Simulation summary

| Compound | Space group | System | Method | Calculated smallest direct gap [eV] | Energy relative to the unstrained cell [meV/atom] | Mean in-plane stress, positive in tension [GPa] |
|---|---|---|---|---|---|---|
| Ga2AlInAs3Sb | Cm | +2% biaxial strain in the (100) plane | HSEsol+SOC | 0.650 | 9.225 | 2.859 |